r2SCAN+rVV10 run on Pd2SeI2 (103) surface (I41/amd) (remark: may be polar) finished: surface energy σ = 0.44 J m⁻²